Crystal & Space group & System & Functional & Remark & Defect formation energy [eV] \\
\hline
W7Mo5 & Cmmm & neutral W vacancy (site 3 of 3), 24-atom cell, W-rich & PBEsol & - & 3.38 \\
dizirconium carbide (Zr$_2$C) & P$\bar{3}$m1 & neutral native Zr interstitial (Zr$_{\mathrm{i}}$), 27-site supercell, μ_C at the C-rich limit & HSE06 & doubtful: it includes the strain energy of another functional's geometry & 6.48 \\
BaCo$_2$P$_2$O$_8$ & P$\bar{3}$ & neutral P vacancy (V$_{\mathrm{P}}$), vs. pure elements, 39 atoms/cell & r2SCAN & - & 10.42 \\
Y6RuIn2 & P-62m & neutral In-on-Ru antisite, 54-atom cell, from the pure elements & r2SCAN+SOC & doubtful: it includes the strain energy of another functional's geometry & 0.03 \\
yttrium scandium gallium nitride (YSc$_4$GaN$_6$) & P2/m & neutral N vacancy (V$_{\mathrm{N}}$) (site 3 of 4), vs. pure elements, 24 atoms/cell & optB88-vdW & doubtful: it includes the strain energy of another functional's geometry & 4.48 \\
radium zirconium tin oxide (Ra$_2$ZrSnO$_6$) & Fm$\bar{3}$m & neutral Ra antisite on the Zr site (Ra$_{\mathrm{Zr}}$), vs. pure elements, 40 atoms/cell & r2SCAN & - & 11.69 \\
La$_6$SiP$_2$S$_3$ & C2/m & neutral S vacancy (V$_{\mathrm{S}}$) (site 2 of 2), vs. pure elements, 36 atoms/cell & HSE06 & doubtful: it includes the strain energy of another functional's geometry & 5.02 \\
Ca$_3$Ag$_2$Zn intermetallic & Cmmm & neutral interstitial H (H$_{\mathrm{i}}$), vs. pure elements, 24 atoms/cell & HSE06 & doubtful: it includes the strain energy of another functional's geometry & -0.31 \\
Mg$_3$Y$_3$Rh$_2$Zn intermetallic & P31m & neutral Mg vacancy (V$_{\mathrm{Mg}}$), vs. pure elements, 27 atoms/cell & MACE-MPA-0 (machine-learned potential) & - & 0.61 \\
SnGe9Si2 & P-4m2 & neutral Ge-on-Sn antisite, 48-atom cell, from the pure elements & PET-MAD-S 1.6 (machine-learned potential) & - & -0.19 \\
La$_5$Ga$_2$Sn intermetallic & I4/mcm & neutral Sn antisite on the Ga site (Sn$_{\mathrm{Ga}}$), vs. pure elements, 32 atoms/cell & r2SCAN+SOC & doubtful: it includes the strain energy of another functional's geometry & -0.64 \\
Ga$_8$N$_3$P$_3$Sb$_2$ & Pm & neutral Ga antisite on the Sb site (Ga$_{\mathrm{Sb}}$) (site 1 of 2), vs. pure elements, 32 atoms/cell & r2SCAN & - & 0.53 \\